Simulation summary

Calculations on a N–Al defect pair (N_O–Al_La) in hexagonal La2O3 [P-3m1] (charge +2, spin 1/2, on the O site with 4 La at a mean 2.39 Å, about C1 symmetry, nucleus: La with 7 O at 2.32 to 2.78 Å, 3.54 Å from the atom with the most spin) with r²SCAN on HSE06 geometries (remark: the isotropic part lacks core polarization) yield an isotropic part of the ¹³⁹La hyperfine tensor of 13.1 MHz and an anisotropic ¹³⁹La hyperfine coupling constant b (A∥ = a + 2b) of 4.01 MHz.